Simulation summary

Calculations on Mg8CuAg7Sb8 (C2) with r²SCAN+rVV10 yield a bulk modulus K of 67 GPa.
Calculations on Zr2O3S (P4/nmm) with r²SCAN yield a bulk modulus K of 210 GPa.
Calculations on cesium orthovanadate (Cs3VO4) (#59) with r²SCAN yield a cell volume per atom of 23 Å³ per atom.
Calculations on Ag2Nb3S5F (#185) (carriers: both) with HSE yield a minimum vertical separation between the two lowest conduction bands near the CBM (HSE06, up to 5 eV) of 0.25 eV, a smallest eigenvalue of the HSE06 hole effective mass tensor of 0.44 m_0, a HSE06 hole effective mass along the heaviest direction of 7.13 m_0, an assured hole DOS mass m_dh calculated with the HSE06 hybrid functional of 0.98 m_0, a hole Fermi surface complexity factor (HSE06) of 1.9 and an assured hole complexity factor calculated with the HSE06 hybrid functional of 1.9.